Simulation summary

- cubic tritin tetranitride (Sn3N4) [I-43d]: PBE (remark: doubtful: it includes the strain energy of another functional's geometry) relative energy vs. the P31c polymorph 20.25 meV per atom